Computed values

With r²SCAN, we obtain for P on O's site in MgO (space group Fm-3m) (neutral, 1 unpaired electron) a P-Mg bond length (6 nearest Mg atoms) of 2.30 angstrom and a spring constant along the P–Mg axis for each of the 6 nearest Mg atoms of 9.0 eV/Å².